First-principles data

| Crystal | Case | Functional | Remark | Effective correlation energy U for defect charge q = +2 [eV] | Effective correlation energy U for defect charge q = +1 [eV] | Effective correlation energy U for defect charge q = 0 [eV] |
|---|---|---|---|---|---|---|
| single As vacancy near where Al2O3 meets the Ga-terminated (001) face of GaAs | IF 1, upper cation-terminated (001) GaAs face against Al2O3, depth 7.6 Å in GaAs, NN: 4 Ga | TASK | one site in one model; the same calculation in HSE06 missed its lab check | -0.42 | 1.25 | -0.15 |